{"compound": "Au1 Br1 Cl1 I1 Na4", "space_group": "P2/m, no. 10", "method": "LDA", "calculated energy gap [eV]": 2.32}